Calculated properties

[PBE0-D3(BJ)//ωB97X-D3(BJ)] gas-phase dissociative ionization e⁻ + SnMe2(vinyl) → SnMe2⁺ + C2H3 + 2 e⁻ (remark: not checked against measurements): 0 K thermochemical threshold energy = 9.60 eV
[DFT (r2SCAN)] amorphous 10:1:1 indium-gallium-zinc oxide, O atom (neighbours In at 2.05 Å (which has 3 O), In at 2.08 Å (6 O), In at 2.15 Å (5 O); 4.97 Å from the defect) at an O vacancy holding one H (charge 0; as H on metal; the missing O was bonded to 3 In; nearest metals In at 2.1 Å, In at 2.1 Å, In at 3.1 Å, In at 3.7 Å and Ga at 3.7 Å) (remark: a learned potential made the glass; it may ionize in a larger cell; this form is never the stable one in HSE06): s-orbital spin population in the atom's PAW sphere = 0.007 electrons, spin-up minus spin-down p occupancy of the atom's PAW sphere = 0.035 electrons